DFT results

Crystal & Space group & System & Theory & Remark & Isotropic ³¹P hyperfine coupling constant [MHz] & ³¹P dipolar HFC A_dip (A∥ = A_iso + 2A_dip) [MHz] \\
\hline
zinc-blende gallium phosphide & - & P vacancy defect, charge 0, spin 1/2, about Cs symmetry, nucleus: P with 4 Ga at 2.35 to 2.39 Å, 4.54 Å from the atom with the most spin, mean of 2 alike & HSE06 & this charge is never the stable one; the isotropic part lacks core polarization & 61.1 & 9.05 \\
4H-silicon carbide & - & P-C pair (P_Si–C_i), 4H polytype, charge 0, spin 1/2, on the hexagonal site of Si, about Cs symmetry, nucleus: P with 4 C at 1.67 to 1.82 Å, part of the defect, 1.67 Å from the atom with the most spin & HSE06 & the isotropic part lacks core polarization & -59.6 & -3.85 \\
zinc-blende indium phosphide & - & O-on-P substitution, charge 0, spin 1/2, about Td symmetry, nucleus: P with 4 In at 2.56 Å, 7.23 Å from the atom with the most spin, mean of 12 alike, the higher in isotropic coupling's size of 2 such & r2SCAN on HSE06 geometries & the isotropic part lacks core polarization & 3.30 & 0.44 \\
alpha-quartz silica & - & As-P pair (As_Si–P_Si), charge -1, spin 1/2, about C1 symmetry, nucleus: P with 4 O at 1.45 to 1.57 Å, part of the defect, 3.87 Å from the atom with the most spin & r2SCAN on HSE06 geometries & this charge is never the stable one; the isotropic part lacks core polarization & 26.9 & 2.63 \\
orthorhombic disilicon dinitride oxide (Si2N2O) & No. 36 & P-H pair (P_Si–H_i), charge +1, spin 1/2, about C1 symmetry, nucleus: P with 1 O at 1.55 Å and 3 N at 1.64 Å, part of the defect, 3.09 Å from the atom with the most spin & DD-PBE0 on HSE06 geometries & this charge is never the stable one; the isotropic part lacks core polarization & 0.34 & 1.19 \\
β-Si3N4 & P63/m & P on Si's site, charge -2, spin 1/2, about C1 symmetry, nucleus: P with 2 N at 1.73 to 1.76 Å, part of the defect and with the most spin & HSE06 & this charge is never the stable one; the isotropic part lacks core polarization & 331 & 261 \\